{"compound": "cubic NaSrHfNbO6", "space_group": "F-43m", "system": "+2% (001) biaxial strain", "method": "PBEsol", "conduction-band effective mass [m₀]": 0.50}
{"compound": "BaSr3Zr4O12", "space_group": "P-42m", "system": "-0.5% biaxial strain in the (001) plane", "method": "PBEsol", "cell volume per atom [A^3/atom]": 14}